DFT results

diamond cubic Si (space group Fd-3m), interstitial Zr, charge +2, spin 1, about C3v symmetry, nucleus: Si with 4 Si at 2.35 to 2.53 Å and 1 Zr at 2.79 Å, 2.79 Å from the atom with the most spin, mean of 3 alike by DD-PBE0 on HSE06 geometries => net spin on the atom (in its Voronoi cell) 0.076 electrons
a free-standing (100) film of 8 cation layers cut from polar orthorhombic (Pca21) Hf0.5Zr0.5O2, polar axis c, Hf and Zr in alternate planes, in-plane lattice relaxed, with areas as cut, bare, faces named by its polarization as cut by PBEsol on r2SCAN+rVV10 geometries (remark: not checked against measurements; the film left that phase as it relaxed, and what it became depends on the search) => excess energy per surface area (mean of both faces, relative to the crystal) 1.177 J/m², energy relative to the bulk monoclinic (P21/c) phase 289.4 meV per cation, vacuum level at the polarization's positive face minus that at its negative face 0.00 eV
Cu (space group Fm$\bar{3}$m, no. 225), F hopping between interstitial positions, exposed to HF and H$_2$ at 1 bar each, extrapolated from infinite dilution, ignoring compound formation by PBEsol + harmonic transition-state theory on rescaled r2SCAN geometries and vibrations (remark: not checked against measurements) => log10 of the permeability in atoms/(m s) (100 °C) -30.8, log10 of the permeability in atoms/(m s) (400 °C) -9.1, log10 of the permeability in atoms/(m s) (800 °C) 1.1
CH$_3$C(CH$_2$)O* on Ru(10$\bar{1}$5) by rev-vdW-DF2 => net Bader charge on the adsorbate -0.46 e, work function change on adsorption (one adsorbate per 1.35 nm²) -0.19 eV, highest harmonic wavenumber of the adsorbate 3099 cm-1
fluorinated bixbyite In2O3(111), with 3.4 F per nm², ligand transfer F* + HCl → Cl* + HF, which hands Cl to a top In atom (originally bonded to 3 O and 3 F), 1.78 nm² cell by transition-state theory on HSE06-D3(BJ)//r2SCAN+rVV10 (remark: r2SCAN+rVV10 missed its lab check on barriers; a barrierless path may exist) => log10 of the rate of crossing the barrier in s⁻¹ (from the gas at 1 Torr, per free site, 150 °C) 0.7, log10 of the rate of crossing the barrier in s⁻¹ (from the gas at 1 Torr, per free site, 250 °C) 1.1, log10 of the rate of crossing the barrier in s⁻¹ (from the gas at 1 Torr, per free site, 350 °C) 1.3, log10 of the rate constant of crossing the barrier in s⁻¹ (from the adsorbed state, 150 °C) 7.5, log10 of the rate constant of crossing the barrier in s⁻¹ (from the adsorbed state, 250 °C) 8.2, log10 of the rate constant of crossing the barrier in s⁻¹ (from the adsorbed state, 350 °C) 8.7
amorphous WO$_3$ with 4.1 × 10¹⁴ OH/cm² (model of W native oxide), reaction RuCp2 → Ru(C5H5)* + C5H5* (RuCp2 = bis(cyclopentadienyl)ruthenium), supercell area of 1.46 nm² by rev-vdW-DF2//r2SCAN+rVV10 (remark: r2SCAN+rVV10 missed its lab check on barriers; from a constrained structure, not a true saddle; one patch of a glass that a learned potential made) => activation barrier (from the adsorbed state) 3.66 eV, transition-state energy (relative to the separated reactants) 2.79 eV
an isolated pair of neutral Cl and Mo atoms, lowest electronic state found by scalar-relativistic r2SCAN => highest occupied orbital energy (1.2 Å apart) -3.98 eV, highest occupied orbital energy (1.3 Å apart) -3.90 eV, highest occupied orbital energy (1.4 Å apart) -3.96 eV, highest occupied orbital energy (1.5 Å apart) -3.94 eV, highest occupied orbital energy (1.6 Å apart) -3.99 eV, highest occupied orbital energy (1.8 Å apart) -4.29 eV
amorphous InGaZnO4 of low density (5.24 g/cm³), Ga atom (bonded to 4 O at 1.80 to 1.94 Å), defect-free, quenched sample 1 by LAK on r2SCAN geometries (remark: such values missed their lab check; a learned potential made the glass) => quadrupole coupling C_Q of ⁷¹Ga 18.8 MHz
a-In–Ga–Zn–O with cation ratio In:Ga:Zn = 3:1:1, In atom (with a share of the trapped electrons; neighbours O at 2.14, 2.15, 2.31 and 2.33 Å; nearest metal In at 3.04 Å; 2.55 Å from the defect) at interstitial H (charge -1; as a hydroxyl; nearest metals In at 2.5 Å, In at 2.6 Å, In at 2.7 Å, Zn at 2.8 Å and In at 2.8 Å) by LAK ΔSCF on r2SCAN geometries (remark: not checked against measurements; a learned potential made the glass; metals trap two of the electrons, and in HSE06 such forms are almost never as stable as charge +1; includes a lasting rearrangement of the glass; without the cell's charged background, about 0.2 eV higher per unit of positive charge) => core-level In 3d binding-energy shift (relative to its element's mean in the defect-free film) -0.40 eV
zinc blende InP (space group F$\bar{4}$3m, no. 216), Al at the In position by DD-RSH-CAM => distance from the Al atom to its nearest neighbour, P (charge 0) 2.40 Å, displacement of the Al atom from the lattice site (charge 0) 0.03 Å
Si$_{40}$C$_{44}$H$_{60}$ model of a-SiC:H at 42 at% H, reaction Si-C + H2O → Si-OH + H-C of one molecule with one Si-C bond, one representative site: d(Si–C) = 1.88 Å, attacked Si neighbors 4 C, leaving C neighbors 2 H + 2 Si, ∠Si–C–X = 107°, 108°, 111° from this bond by r2SCAN+rVV10 (remark: this method missed its lab check on reaction energies; the glass is a bond-switching model) => free energy of reaction (each gas at 1 bar, 25 °C) 1.06 eV, free energy of reaction (each gas at 1 bar, 400 °C) 1.69 eV, free energy of reaction (each gas at 1 bar, 900 °C) 2.49 eV
gas-phase dissociative electron attachment e⁻ + HiPr-amd → (CH3)2CHNHC(CH3)NC(CH3)2⁻ + H, parent molecule: N,N'-diisopropylacetamidine by PBE0-D3(BJ)//ωB97X-D3(BJ) (remark: not checked against measurements) => thermochemical threshold energy at 0 K 3.55 eV
reaction cyclo[C(CH2CH3)CH2CH2CHCH]* → EtCpH* + H* on Rh(111), EtCpH: 1-ethylcyclopentadiene by harmonic transition-state theory on optB88-vdW//rev-vdW-DF2 (remark: the same calculation in rev-vdW-DF2 missed its lab check on barriers) => log10 of the forward rate constant in s⁻¹ (200 °C) 9.3, log10 of the forward rate constant in s⁻¹ (300 °C) 9.9, log10 of the forward rate constant in s⁻¹ (400 °C) 10.3, log10 of the backward rate constant in s⁻¹ (300 °C, per site at unit coverages) 6.3
a-SiO$_2$ with a surface OH coverage of 4.1 per nm², reaction O-H* + HfCp2Me2 → O-Hf(C5H5)2Me* + CH4 (HfCp2Me2 = bis(cyclopentadienyl)dimethylhafnium) at a full inhibitor layer of bis(dimethylamino)dimethylsilane (bound by SiMe2(NMe2)2 + H* → SiC4H12N* + C2H7N; 2.1 per nm²), supercell area of 1.45 nm² by r2SCAN+rVV10 (remark: one patch of a glass that a learned potential made; the slab has a lower form) => Bader charge of the reacting O atom at the transition state -1.50 e, Bader charge of the reacting H atom at the transition state 0.53 e, Bader charge of the reacting Hf atom at the transition state 2.19 e, Bader charge of the reacting C atom at the transition state -0.49 e
amorphous phosphosilicate with a 1:8 phosphorus-to-silicon atom ratio (represented by Si$_{32}$P$_4$O$_{74}$), reaction Si-O + H2 → Si-H + H-O of one molecule with one Si-O bond, state: before adding the molecule, site: one bond picked for low E$_{TS}$, r = 1.63 Å, attacked Si coordination: 4 O, leaving O coordination: 2 Si at 127° to the bond by r2SCAN+rVV10 (remark: the glass is a bond-switching model) => Bader charge of the attacked Si 3.27 e, Bader charge of the leaving O -1.62 e
(11-23)[1-100] symmetric tilt grain boundary in AlB2-type TiB2 by DFT (r2SCAN) => shortest B-B distance 1.71 Å, shortest B-Ti distance 2.16 Å, shortest Ti-Ti distance 2.87 Å
a free-standing (101) film of 4 cation layers cut from polar orthorhombic (Pca21) HfO2, polar axis c, with 1 × (F⁻ added on the positive face and O replaced by F on the negative face) per 36 Å² cell by r2SCAN+rVV10 (remark: not checked against measurements) => spacing between cation layers 1 and 2 (counted from the polarization's positive face) 1.593 Å, spacing between cation layers 2 and 3 (counted from the polarization's positive face) 1.987 Å, spacing between cation layers 3 and 4 (counted from the polarization's positive face) 1.590 Å
CH$_2$CCH_ad → CHCCH_ad + H_ad on IrSi (011) (Si-terminated, axes b < a < c) by r2SCAN+rVV10//rev-vdW-DF2 (remark: not checked against measurements) => reaction energy (each species adsorbed separately) 0.38 eV
MgAl$_2$O$_4$ with an amorphous structure, reaction Al-O + H2O → Al-OH + H-O of one molecule with one Al-O bond, pre-reaction complex at one 1.83 Å bond chosen for its low TS energy, attacked Al coordinated by 4 O, leaving O by 3 Al at 112° and 131° to that bond by r2SCAN+rVV10 (remark: a learned potential made the glass; other bonds change too) => Bader charge of the attacked Al 2.50 e, Bader charge of the leaving O -1.65 e, Bader charge of the molecule's O -1.44 e, Bader charge of the transferred H 0.67 e
cyclic C(CHCH)CHCHCHCH adsorbed on the Ni(111) surface by rev-vdW-DF2 => shortest bond from adsorbate C to surface Ni 1.90 Å, longest C-C bond length within the adsorbate 1.47 Å
free pair of neutral aluminum and rhodium atoms, lowest electronic state found, relative to the separated-atom limit by scalar-relativistic CCSD(T) (remark: not checked against measurements) => interaction energy (1.8 Å apart) -1.703 eV, interaction energy (2 Å apart) -2.956 eV
gaseous [Sn(NEt2)2]2 by PBE0-D3(BJ) => dipole moment 0.22 D, HOMO energy -5.14 eV, calculated HOMO-LUMO gap 4.56 eV, zero-point energy 1460.8 kJ/mol, standard entropy at 298 K 827 J/(mol K), harmonic wavenumber of the strongest infrared band 3118 cm-1
near-interface Si dangling bond (back bonds: 2 Si, 1 O) in SiO$_2$ on Si(001), 1.2 Å into the Si from interface 1, total charge 0, reaction: Si• + NH3 → Si-NH2 + H by hybrid DFT (HSE06) (remark: one path at one site in one model; the released atom ends up bonded, not free; an end point may not be fully relaxed; the path dips below its end; not checked against measurements) => reaction energy (final less initial state) -0.19 eV
HfSiO4 (space group I41/amd), Si on Hf's site, charge +1, spin 1/2, about C1 symmetry, nucleus: O with 1 Si at 1.63 Å and 2 Hf at 2.13 to 2.24 Å, 2.65 Å from the atom with the most spin by r2SCAN on HSE06 geometries (remark: a lower, rearranged state exists; in a test radical the isotropic part was over 25% off the all-electron value) => isotropic ¹⁷O hyperfine coupling a -6.28 MHz, axial ¹⁷O hyperfine coupling b (A∥ = a + 2b) -7.64 MHz